With HSE06, we obtain for an interfacial N dangling bond backed by three Al, with F added, in Al₂O₃/Al₀.₂₅Ga₀.₇₅N(0001) (depth 1.3 Å in the Al₀.₂₅Ga₀.₇₅N, N-polar (000-1) face against Al₂O₃, interface 2) (remark: one site in one model; the site was built around H, so may be tight; a lower structure may be missing; the passivant doesn't stay bonded at the defect; the defect moves or rebonds away from this site; not checked against measurements) a F trapping energy relative to the F interstitial 5.1 Å into Al₀.₂₅Ga₀.₇₅N (positive = bound), E_F at the gap center of Al₀.₂₅Ga₀.₇₅N of 1.75 eV and an energy to release F into an interstitial site 5.1 Å into Al₀.₂₅Ga₀.₇₅N, Fermi level at the Al₀.₂₅Ga₀.₇₅N conduction-band minimum of 1.64 eV.